Computed values

RbTmS2 (space group R-3m), at 300 K | r2SCAN+rVV10 | median mean free path of heat-carrying phonons: 29 nm | median group velocity of heat-carrying phonons: 2.0 km/s | median lifetime of heat-carrying phonons: 14 ps
Ca$_{2}$BiScO$_{6}$ (space group P2$_{1}$/c, No. 14) | r2SCAN | c$_{V}$(298 K): 0.467 J/g·K
K$_{3}$Tl$_{5}$Br$_{8}$ (space group R$\bar{3}$m, No. 166) | r2SCAN+rVV10 | average vibrational frequency of the potassium atoms: 114 cm^-1 | average vibrational frequency of the thallium atoms: 42 cm^-1 | average vibrational frequency of the bromine atoms: 72 cm^-1
Cs$_{2}$Li$_{2}$TiO$_{4}$ (space group P$\bar{1}$, No. 2), temp. 300 K | r2SCAN | phonon thermal conductivity (κ$_{ph}$): 1.0 W/(m·K) | monoisotopic lattice thermal conductivity: 1.1 W/(m·K) | lattice thermal conductivity at a grain size of 100 nm: 0.90 W/(m·K) | phononic thermal diffusivity: 0.54 mm²/s | C$_{V}$/V: 1.94 MJ/(m³ K) | heat-capacity-weighted anharmonic linewidth-to-frequency ratio in percent: 5.6
Mg$_{3}$Zr$_{2}$TiN$_{6}$ (space group C2/m, No. 12), mobile electrons | r2SCAN with spin–orbit coupling (remark: The undoped crystal's own electrons and holes change the coefficient by 10 μV/K or more up to 10¹⁸ per cm³ at 900 K, and the second set's often at heavier doping and lower temperature too. Those values hang on the gap, and on giving electrons and holes the same relaxation time. r2SCAN usually makes a gap too narrow. HSE06 gives these bands a gap of 1.72 eV) | absolute Seebeck coefficient S(T = 300 K) at doping level N = 1e+18 cm⁻³: -490 μV/K | absolute Seebeck coefficient S(T = 300 K) at doping level N = 1e+19 cm⁻³: -300 μV/K | absolute Seebeck coefficient S(T = 300 K) at doping level N = 1e+20 cm⁻³: -138 μV/K | absolute Seebeck coefficient S(T = 300 K) at doping level N = 1e+21 cm⁻³: -40 μV/K
MnFeSbO$_{6}$ (space group P4$_{2}$nm, No. 102) | r2SCAN+U | maximum phonon frequency: 773 cm^-1 | arithmetic mean of the phonon frequencies: 408 cm^-1 | equivalent Debye temperature for the first phonon frequency moment: 782 K | largest gap in the vibrational density of states (VDOS): 50 cm^-1 | ZPE: 75.8 meV per atom | c$_{V}$(298 K): 0.491 J/g·K
La5GaSe8 (space group I-4) | r2SCAN+rVV10 | average vibrational frequency of the lanthanum atoms: 106 cm^-1 | average vibrational frequency of the gallium atoms: 61 cm^-1 | average vibrational frequency of the selenium atoms: 128 cm^-1
α-PbO2-type magnesium fluoride, holes | HSE06 with spin–orbit coupling (remark: The holes are so heavy that they may hop rather than move in bands, which the calculation assumes) | peak thermoelectric power factor per relaxation time at room temperature: 18 ×10¹⁰ W/(m K² s) | peak thermoelectric power factor per relaxation time at 600 K: 27 ×10¹⁰ W/(m K² s) | peak thermoelectric power factor per relaxation time at 900 K: 29 ×10¹⁰ W/(m K² s)